{"compound": "bare Cu(111) versus β-Si3N4(0001) with 6.0 OH and 6.0 NH per nm²", "system": "initial uptake of tetrakis(ethylmethylamido)hafnium with no inhibitor, precursor at 10 Pa", "method": "transition-state theory on optB88-vdW//r2SCAN+rVV10 (no better than guessing on published processes)", "remark": "r2SCAN+rVV10 missed its lab check on sticking probabilities; first steps on ideal surfaces, not a film's selectivity; the slab has a lower form; this approach missed its lab check on selectivity; uptake on Cu(111) may be too high; uptake on hydroxylated Si3N4 may be too high", "orders of magnitude in uptake-rate ratio, Cu(111) over hydroxylated Si3N4, at 150 °C": 0.0, "orders of magnitude in uptake-rate ratio, Cu(111) over hydroxylated Si3N4, at 250 °C": 0.0, "orders of magnitude in uptake-rate ratio, Cu(111) over hydroxylated Si3N4, at 350 °C": -0.3}
{"compound": "ZnO (P63mc) with Sn on 2.78% of the Zn sites (1.2×10²¹ cm⁻³)", "system": "periodic array of neutral dopants, at the undoped r2SCAN lattice, no spin-orbit coupling", "method": "HSE06 on r2SCAN geometries", "remark": "not checked against measurements; the conduction band edge is ill-defined", "change in energy on doping of the lowest level arising from the conduction band edge splitting [eV]": -0.803, "spectral weight of the lowest level formed by splitting of the conduction band edge E_c [%]": 69, "E(2nd-lowest split CBM level, doped) − E_CBM(undoped) [eV]": 1.023, "Bloch spectral weight of the next-to-lowest level of the split CB edge [%]": 30}
{"compound": "CuAu-type InGaAs2", "system": "interstitial lanthanum (La_i) diffusion, an ordered alloy, path: the lowest for long-range travel within one plane, charge +3", "method": "HSE06", "remark": "a rival form or path lies close; not checked against measurements", "lowest principal component of the activation elastic dipole tensor, transition state minus the orientation average of the ground state (positive if the crystal expands) [eV]": -2.2, "intermediate principal value of the saddle-point elastic dipole tensor relative to the orientation-averaged ground state (positive = expansive) [eV]": -0.1, "largest principal value of the saddle-point elastic dipole tensor relative to the orientationally averaged ground-state dipole tensor (positive for lattice expansion) [eV]": 5.5}
{"compound": "a-In–Ga–Zn–O with cation ratio In:Ga:Zn = 4:2:3", "system": "O atom (bonded to 3 In and 1 Ga; 3.19 Å from the defect) at an O vacancy (charge 0; the missing O was bonded to 2 In and 1 Ga; nearest metals Ga at 1.4 Å, In at 1.8 Å, In at 2.3 Å, Zn at 2.7 Å and Zn at 3.4 Å)", "method": "HSE06 on r2SCAN geometries", "remark": "such values missed their lab check; a learned potential made the glass", "¹⁷O quadrupolar coupling constant C_Q [MHz]": -2.81}
{"compound": "two-atom system of uncharged Ar and Ca in free space", "system": "lowest electronic state found, classical scattering, repulsive part of the potential, vs. center-of-mass energy", "method": "scalar-relativistic CCSD(T)", "remark": "not checked against measurements", "momentum transfer cross-section σ_mt at a collision energy of 100 eV [Å²]": 3.78, "momentum transfer cross-section σ_mt at a collision energy of 300 eV [Å²]": 2.06, "momentum transfer cross-section σ_mt at a collision energy of 1000 eV [Å²]": 0.934, "momentum transfer cross-section σ_mt at a collision energy of 3000 eV [Å²]": 0.405}
{"compound": "MoO2Cl2 adsorbate on a substrate-free WSe2 monolayer", "system": "adsorbed as the whole molecule, 0.66 per square nanometre", "method": "HSE06-D3//r2SCAN+rVV10", "remark": "not checked against measurements", "E_ad (negative values indicate attraction to the surface) [eV]": -0.78}
{"compound": "HfO2 in the tetragonal P42/nmc structure with Al replacing 3.12% of the cations and F replacing 1.56% of the anions", "system": "relaxed lattice parameters and positions (zero stress), one Hf31AlO63F SQS, no configurational averaging", "method": "r2SCAN+rVV10", "remark": "the tetragonal cell is distorted, and is tetragonal only on average; the atoms moved further after the cell was relaxed, which leaves some stress", "theoretical density [g/cc]": 10.375, "effective polar phonon frequency [cm-1]": 256}
{"compound": "gas-phase dissociation GeMe2Cl2 → GeMe2Cl + Cl", "method": "r2SCAN-D4//ωB97X-D3(BJ)", "remark": "not checked against measurements", "0 K bond dissociation energy [eV]": 4.22}
{"compound": "amorphous InGaZnO4 quenched at 3 K/ps", "system": "Ga atom (bonded to 4 O at 1.80 to 1.87 Å), defect-free, melt-quenched sample 3", "method": "r2SCAN", "remark": "such values missed their lab check; a learned potential made the glass; the sign means little, as η is near 1", "⁷¹Ga QCC (C_Q) [MHz]": -12.8, "asymmetry parameter η of the electric field gradient tensor": 0.97}
{"compound": "α-cristobalite SiO2(101) with 4.9 single silanols per nm²", "system": "reaction O-SiH3* + O3 → O-SiH2(OOOH)* (oxidant's insertion; following O-H* + SiH3(NiPr2) → O-SiH3* + HNiPr2; the grafted Si is bonded to one O of the surface), 1.63 nm² cell", "method": "transition-state theory on r2SCAN+rVV10", "remark": "not checked against measurements; one determinant describes ozone poorly", "log10(k/s⁻¹) from the adsorbed state at 300 °C": 10.2, "log10(k/s⁻¹) from the adsorbed state at 400 °C": 10.5}
{"compound": "a shorted capacitor of polar (Pca21) Hf0.5Zr0.5O2 (111) between N-ended WN(0001) electrodes", "system": "6 cation planes thick, ordered alloy, NiAs-type WN strained to fit the film, abrupt single-domain model, polarization counted from cubic fluorite", "method": "TASK on r2SCAN+rVV10 geometries", "remark": "the same calculation in HSE06 missed its lab check; an electrode reconstructed", "electron Schottky barrier height with polarization pointing away from the interface [eV]": 2.27, "electron injection barrier at the electrode to which the polarization points [eV]": 2.90, "hole Schottky barrier height with polarization pointing away from the interface [eV]": 3.05, "hole barrier Φ_h at the interface with positive bound polarization charge [eV]": 2.42}
{"compound": "the aqueous cleavage of the Si-H bond of Si(BH3⁻)(SiH3)(OH)-H (a cluster model of silicon with boron) by HF", "system": "3 further explicit waters, etchant at 1 mol/L, associative path", "method": "r2SCAN-D4/SMD//B3LYP-D4", "remark": "this method missed its lab check", "overall free-energy barrier ΔG‡ (25 °C, largest climb from the reactants or any earlier minimum) [kJ/mol]": 94.6, "log10 of the pseudo-first-order Eyring rate constant per bond in s⁻¹ at 25 °C and 1 mol/L etchant": -3.8}